Computed values

formula, symmetry, case, theory, remark, result
Pb3ZrTi2O9, Pmm2, +1.5% uniaxial strain along [100], DFT-PBEsol, -, volume 13.3 Å³ per atom
ScGe2SbTe5, "P3m1, #156", -1.6% biaxial strain in the (0001) plane, B3LYP, "doubtful: the step to a band edge, which was taken from another method's bands, may not hold here", calculated band gap 1.12 eV